ωB97M-V//ωB97X-D3(BJ) predicts that the gas-phase dissociation RhH(PF3)⁺ → RhH + PF3⁺ (remark: not checked against measurements) has a dissociation energy (T = 0 K) of 5.42 eV.

ωB97M-V//ωB97X-D3(BJ) gives the gas-phase dissociation CrO2Me2⁻ → Cr(O)Me2 + O⁻ (remark: not checked against measurements; unsure, as CCSD(T) disagrees; the double hybrid and the other functionals disagree) a dissociation energy (T = 0 K) of 5.92 eV.

ωB97M-V//ωB97X-D3(BJ) gives the gas-phase dissociation ZrCl3(NMe2)⁻ → ZrCl3⁻ + NMe2 (remark: not checked against measurements; a ground state's spin is unsure) a dissociation energy (T = 0 K) of 3.49 eV.

ωB97M-V//ωB97X-D3(BJ) predicts that the gas-phase dissociation In(NHMe)3⁻ → In(NHMe)2⁻ + NHMe (remark: not checked against measurements) has a dissociation energy (T = 0 K) of 1.32 eV.

ωB97M-V//ωB97X-D3(BJ) predicts that the gas-phase dissociation HfCpBr3⁻ → HfCpBr2 + Br⁻ (remark: not checked against measurements) has a dissociation energy (T = 0 K) of 2.02 eV.

ωB97M-V//ωB97X-D3(BJ) gives the gas-phase dissociation Ru(allyl)Br(CO)3⁺ → RuBr(CO)3⁺ + allyl (remark: not checked against measurements) a dissociation energy (T = 0 K) of 2.28 eV.

ωB97M-V//ωB97X-D3(BJ) predicts that the breakup of the free negative ion SiFClBr⁻ into SiClBr⁻ and F fragments (remark: not checked against measurements) has a dissociation energy (T = 0 K) of 6.27 eV.

ωB97M-V//ωB97X-D3(BJ) predicts that the gas-phase dissociation C2HF3⁺ → CF2=CH + F⁺ (parent molecule: trifluoroethylene) (remark: not checked against measurements) has a dissociation energy (T = 0 K) of 12.79 eV.

ωB97M-V//ωB97X-D3(BJ) gives the gas-phase dissociation Zr(NMe2)⁻ → Zr⁻ + NMe2 (remark: not checked against measurements; an atom's spin-orbit lowering may be too small) a dissociation energy (T = 0 K) of 3.55 eV.

ωB97M-V//ωB97X-D3(BJ) predicts that the gas-phase dissociation Si(OMe)2(OiPr)⁻ → Si(OMe)(OiPr) + OCH3⁻ (remark: not checked against measurements) has a dissociation energy (T = 0 K) of 2.72 eV.

ωB97M-V//ωB97X-D3(BJ) predicts that the breakup of the free negative ion LaHCl₂⁻ into LaCl₂⁻ and H fragments (remark: not checked against measurements) has a dissociation energy (T = 0 K) of 2.87 eV.

ωB97M-V//ωB97X-D3(BJ) predicts that the gas-phase dissociation MnCp(OH)⁺ → MnCp⁺ + OH (remark: not checked against measurements) has a dissociation energy (T = 0 K) of 3.10 eV.